Simulation summary

Within r2SCAN+rVV10, C₁₇H₁₉Co (space group P2₁) is found to have an electron mass (along b) of 5.0 m_e and an electron mass (along c) of 16 m_e.

LaAu2Bi (space group P63/mmc) was studied in r2SCAN+rVV10, where its states at the Fermi level per eV per atom of its element (La 5d) equals 0.38, its states at the Fermi level per eV per atom of its element (La 4f) equals 0.050, its states at the Fermi level per eV per atom of its element (Au 5d) equals 0.044, its states at the Fermi level per eV per atom of its element (Bi 6s) equals 0.029 and its states at the Fermi level per eV per atom of its element (Bi 6p) equals 0.23.

Na₆MoAs₄ (space group P6₃mc) was studied in r2SCAN+rVV10, where its nearest neighbours (Mo–As) equals 2.39 Å and its nearest neighbours (Na–As) equals 2.91 Å.

Pt2SnGe2 (space group C2/m) was studied in r2SCAN, where its interband ε2 (0.5 eV) equals 32, its interband ε2 (0.75 eV) equals 29, its interband ε2 (1 eV) equals 26, its interband ε2 (1.25 eV) equals 24, its interband ε2 (1.5 eV) equals 26 and its interband ε2 (2 eV) equals 21.

Within r2SCAN+rVV10, Cs₂CeSnSe₄ (space group P2/m) is found to have a band centre from the valence band top (filled shells, Sn 5s) of -5.31 eV, an electrons per atom (filled shells, Sn 5p) of 1.7, an electrons per atom (filled shells, Se 4p) of 4.7 and a band centre from the valence band top (filled shells, Se 4p) of -2.15 eV.

Within r2SCAN+rVV10, K₆HBr₃Cl₂ (space group C2/m) is found to have a mean electron mass of 1.30 electron masses.

CaCu4Al2 (space group I4/mmm) was studied in r2SCAN, where its permittivity at 633 nm (ε1) equals -10 and its permittivity at 633 nm (ε2) equals 14.

Na₂Mo₃Te₃O₁₆ (space group C2) was studied in r2SCAN shifted to the HSE06 gap, where its refractive index at 589 nm (along b) equals 2.14, its refractive index at 589 nm (at 5° from c) equals 2.23 and its refractive index at 589 nm (nearly perpendicular to the bc plane) equals 2.24.

Within r2SCAN+U shifted to the HSE06 gap, CaFeV(P₂O₇)₂ (space group P1) is found to have a refractive index at long wavelengths of 1.68, an electronic permittivity of 2.82, a refractive index at 589 nm of 1.71, a birefringence at long wavelengths of 0.043, a birefringence at 589 nm of 0.051 and a Abbe number of 21.

Within r2SCAN shifted to the HSE06 gap, K2Cd2Ge2O7 (space group P-31m) is found to have an onset of direct absorption at 1 per μm of 4.40 eV, a calculated onset above band gap of 0.73 eV, an onset of direct absorption at 10 per μm of 5.00 eV, a direct absorption at 589 nm of 0.00 per μm and an efficiency of an ideal solar cell 0.5 μm thick by direct absorption of 0.0 %.

BaAu₂ZnAl (space group I-4m2) was studied in r2SCAN, where its resistivity times mean free path along worst axis equals 32.6 ×10⁻¹⁶ Ω m².

Within r2SCAN, Fe₂Rh₄InAl (space group P4/mmm) is found to have a permittivity at 633 nm (ε1) of 8.4 and a permittivity at 633 nm (ε2) of 28.

RuPtAl₂ (space group P4/mmm) was studied in r2SCAN, where its elastic constant (C11) equals 384 GPa, its elastic constant (C12) equals 139 GPa, its elastic constant (C13) equals 150 GPa, its elastic constant (C33) equals 344 GPa, its elastic constant (C44) equals 125 GPa and its elastic constant (C66) equals 149 GPa.

Within r2SCAN+rVV10, CoRhSe₄ (space group P2/m) is found to have an interband ε2 (3 eV) of 13 and an interband ε2 (5 eV) of 6.3.

Th₅Sb₄As (space group R-3m) was studied in r2SCAN+rVV10, where its nearest neighbours (Th–As) equals 3.01 Å and its nearest neighbours (Th–Sb) equals 3.16 Å.

Within r2SCAN, HfAgZn (space group P4/nmm) is found to have an electrons per atom (filled shells, Hf 5d) of 3.3, a band centre from the Fermi level (filled shells, Hf 5d) of -1.90 eV, an electrons per atom (filled shells, Ag 4d) of 9.9, a band centre from the Fermi level (filled shells, Ag 4d) of -4.98 eV, an electrons per atom (filled shells, Zn 3d) of 10 and a band centre from the Fermi level (filled shells, Zn 3d) of -7.58 eV.

Within r2SCAN, Ta₃Co₈Al (space group P3m1) is found to have a mean Bader basin volume (Ta) of 14.5 Å³, a mean Bader basin volume (Co) of 12.4 Å³ and a mean Bader basin volume (Al) of 9.1 Å³.

HfTiO4 (space group P2/c) was studied in r2SCAN, where its quadrupole coupling size (Ti) equals 37.9 MHz and its highest NQR line (Ti) equals 8.07 MHz.

Within r2SCAN, Fe₂PS₃ (space group Pm) is found to have a field gradient Vzz (P) of 9.18 ×10²¹ V/m² and a field gradient's asymmetry (P) of 0.66.

ZrTa₂Te₆ (space group C2/m) was studied in r2SCAN+rVV10, where its calculated band gap with spin-orbit coupling equals 0.00 eV.

Within r2SCAN+rVV10, C₁₃H₁₄ClN (space group P2₁) is found to have a hole mass (along b) of 2.5 m_e and a hole mass (along a) of 3.3 m_e.

BaGa₂O₄ (space group Ama2) was studied in r2SCAN, where its mean electron mass equals 0.40 electron masses.

Mg₂GaAl₉ (space group P4/mmm) was studied in r2SCAN, where its resistivity times mean free path along worst axis equals 8.89 ×10⁻¹⁶ Ω m².

Ca2LaPtO6 (space group P21/c) was studied in r2SCAN, where its plasma frequency equals 0.50 eV, its rms Fermi velocity equals 0.71 ×10⁵ m/s, its resistivity times mean free path equals 156 ×10⁻¹⁶ Ω m², its lowest plasma frequency equals 0.43 eV, its highest plasma frequency equals 0.53 eV and its resistivity times mean free path along best axis equals 135 ×10⁻¹⁶ Ω m².